First-principles data

Within GGA-PBEsol, Cs₂AgCuTe₂ (space group P6̄m2, hexagonal) is found to have a mean electron effective mass of 0.08 electron masses. Within GGA-PBEsol, GeSi7 (space group Cm) (+1.6% biaxial strain in the (010) plane) is found to have a theoretical band gap of 0.32 eV. Within GGA-PBEsol, CoAsS (space group P2₁/c, monoclinic) is found to have a formation energy of -0.56 eV per atom. YRu3Ni2 (space group P6/mmm) was studied in GGA-PBEsol, where its formation energy equals -0.08 eV per atom. Mg₂Au₂Ga (space group Immm, orthorhombic) (+3% isotropic strain within the (010) plane) was studied in PET-MAD-S 1.6 (machine-learned potential), where its volume equals 19.5 Å³ per atom. Within rev-vdW-DF2, C₂I₄O₂Pt₂ (space group C2/c, monoclinic) (-1.6% isotropic strain within the (010) plane) (remark: doubtful) is found to have a mean electron effective mass of 2.18 electron masses. Sr₂Tl₂Se₅ (space group Ima2, orthorhombic) was studied in GGA-PBEsol, where its volume equals 30.3 Å³ per atom. AuSn₄P₂ (space group C2/m, monoclinic) was studied in HSE06, where its volume equals 24.8 Å³ per atom.